At the LAK on r2SCAN geometries level, an In atom (neighbours O at 2.07, 2.12, 2.14, 2.19 and 2.24 Å; nearest metal Zn at 3.04 Å; 3.31 Å from the defect) at interstitial H (charge 0; as H on metal; nearest metals Zn at 1.7 Å, Zn at 1.8 Å, Zn at 2.5 Å, Zn at 3.1 Å and In at 3.3 Å) in amorphous In-Zn oxide (In:Zn = 1:2) (remark: a learned potential made the glass; the structure isn't a minimum in HSE06; the isotropic part lacks core polarization; this form is never the stable one in HSE06) shows an isotropic ¹¹⁵In hyperfine coupling of -59.8 MHz, a principal ¹¹⁵In hyperfine value (smallest in size) of -58.4 MHz, a principal ¹¹⁵In hyperfine value (middle in size) of -59.2 MHz and a principal ¹¹⁵In hyperfine value (largest in size) of -61.7 MHz.
According to DD-PBE0 on HSE06 geometries, Ni_{In} in c-indium oxide (charge -1, spin 1, on the In site with 6 O at a mean 2.18 Å, about S6 symmetry, nucleus: In with 6 O at 2.11 to 2.25 Å, 3.81 Å from the atom with the most spin, mean of 6 alike) (remark: the isotropic part lacks core polarization) has an isotropic ¹¹⁵In hyperfine coupling a of 5.65 MHz and an axial ¹¹⁵In hyperfine coupling b (A∥ = a + 2b) of 0.61 MHz.
According to transition-state theory on rev-vdW-DF2//r2SCAN+rVV10, the etch step (*O)3Si(OH) + FNO(g) → (*O)3SiF + OH(NO)(g) (FNO replacing OH) on amorphous SiO2 with 4.1 OH per nm² (at a site where one Si atom starts bonded to O at 1.59, O at 1.61, O at 1.64, O at 1.65 Å, 1.45 nm² cell) (remark: r2SCAN+rVV10 missed its lab check on barriers; a lower path may exist; one patch of a glass that a learned potential made; one site of one small amorphous model; the saddle may be that of another motion; the surface is metastable, as it has a lower form) has a log10 of the rate of crossing the barrier in s⁻¹ (from the gas at 1 Torr, per free site, 25 °C) of -4.6, a log10 of the rate of crossing the barrier in s⁻¹ (from the gas at 1 Torr, per free site, 250 °C) of -2.5, a log10 of the rate of crossing the barrier in s⁻¹ (from the gas at 1 Torr, per free site, 600 °C) of -1.1, a log10 of the rate constant of crossing the barrier in s⁻¹ (from the adsorbed state, 25 °C) of -0.8, a log10 of the rate constant of crossing the barrier in s⁻¹ (from the adsorbed state, 250 °C) of 4.4 and a log10 of the rate constant of crossing the barrier in s⁻¹ (from the adsorbed state, 600 °C) of 7.1.
At the r2SCAN+rVV10 level, Ru(EtCp)2 adsorbed on bare anatase TiO2(101) (coverage 0.52 per nm², intact) (remark: not checked against measurements) shows an adsorption energy (negative if bound) of -0.94 eV.
According to LDA, B-doped wurtzite AlN with B on 4.17% of cation sites ((0001) film, in-plane biaxial strain -2%, a single quasi-random Al46B2N48 configuration) (remark: not checked against measurements) has a longitudinal sound speed along c at open circuit of 11.54 km/s.
At the G0W0 from r2SCAN + r2SCAN relaxation energies level, Ba_{Al} in zincblende aluminum arsenide (remark: not converged with the cell's size; not checked against measurements) shows a transition level above valence band (+1/0) of 0.84 eV and a transition level above valence band (0/-1) of 1.33 eV.
At the r²SCAN level, the 10 O atoms (those within 4 Å of the defect) at an O vacancy (charge 0; the missing O was bonded to 2 Ga and 2 Zn; nearest metals Ga at 1.4 Å, Ga at 1.6 Å, Zn at 2.1 Å, Zn at 2.6 Å and Ga at 3.4 Å) in a-Ga-Zn-O (cation ratio Ga:Zn = 2:1) (remark: not checked against measurements; a learned potential made the glass) shows a mean initial-state O 1s binding-energy shift (relative to the same atoms without the defect) of -0.10 eV.
At the optB88-vdW//rev-vdW-DF2 level, CH3NH2(ads) → CH3NH(ads) + H(ads) on the Ru(10-15) surface (remark: not checked against measurements) shows a reaction energy (each species adsorbed separately) of -0.53 eV.
According to rev-vdW-DF2, the band of the bend of NH bonded to two Si (the highest in wavenumber of 4 such; one mode per cell) at the reacting site after the step N-HfCl3* + NH3 → N-HfCl2(NH2)* + HCl (earlier: HfCl4 binds at N-H and loses Cl as HCl) on (0001) surface of β-Si3N4 bearing 6.0 NH2 and 6.0 NH per square nanometer (computational cell 1.5 nm² in area) (remark: not checked against measurements; the product may have lower forms) has an infrared intensity (per cell, field normal to the surface) of 0.0 km/mol.
At the r²SCAN level, the polar Pca2₁ phase of HfO2 with 12.5 cat.% La and compensating vacancies on 3.12% of O sites (film orientation (111), biaxial strain 0%, alloy model: one Hf28La4O62 SQS, domain state: single, tensor axes: 1 = long axis, 3 = P direction from the fluorite reference) (remark: not checked against measurements) shows a piezoelectric constant d33,f of a clamped film (along its normal) of -0.87 pm/V.
At the transition-state theory on optB88-vdW//r2SCAN+rVV10 level, the reaction HfCp(NMe2)3 → C11H22HfN3* + H* (by C-H scission; HfCp(NMe2)3 = (cyclopentadienyl)tris(dimethylamido)hafnium) at a full inhibitor layer of octylphosphonic acid (bound by OctPO3H2 → PC8H18O3* + ½ H2; 5.4 per nm²) on bare W(110) slab (lateral cell area 1.48 nm², under 10 Pa of gas) (remark: not checked against measurements; a surface atom is drawn up, over an unknown barrier; from a constrained structure, not a true saddle; with estimated vibrations) shows a log10 of the rate constant of the reaction from the adsorbed state in s⁻¹ (250 °C) of -97.6.
According to r²SCAN, an In atom (bonded to 5 O at 2.06 to 2.23 Å) in amorphous mixed oxide of indium, gallium and zinc in the atomic proportions 1:2:1 (melt-quench model no. 1, without defects) (remark: such values missed their lab check, which had only other elements; a learned potential made the glass) has a quadrupole coupling C_Q of ¹¹⁵In of -208 MHz and a field-gradient asymmetry η of 0.66.
According to HSE, the (-122)-oriented twin boundary within monoclinic HfO2 (remark: not checked against measurements) has a work of separation of 2.15 J/m².
According to transition-state theory on r2SCAN+rVV10, the reaction MoO2Cl2 → MoO2Cl* + Cl* at a full inhibitor layer of butylphosphonic acid (bound by BuPO3H2 → PC4H10O3* + ½ H2; 5.9 per nm²), less one molecule per cell, on bare Mo(110) slab (lateral cell area 1.54 nm², under 10 Pa of gas) (remark: not checked against measurements; from a constrained structure, not a true saddle; other bonds change too; the reference layer relaxed to a lower form; the top may be a constrained point on the way into the layer; with estimated vibrations) has a log10 of the reverse rate constant in s⁻¹ (400 °C) of -1.3.
According to rev-vdW-DF2, carbon incorporated at one lattice site of the silicon plane that terminates the (112) surface of tetragonal WSi2 (optimized geometry has C off its nominal site) (remark: this method missed its lab check on pure metals) has a substitution energy (C taken from gaseous CH4 minus 2 H2, Si returned to solid Si) of 2.81 eV and a segregation energy (from the like site 4.4 Å deep, negative if this site is favored) of -1.61 eV.
According to B2GP-PLYP-D3(BJ)//ωB97X-D3(BJ), gaseous GeH2MeCl (name: chloro(methyl)germane) (remark: not checked against measurements) has a vertical ionization energy of 10.86 eV and an adiabatic ionization energy of 10.18 eV.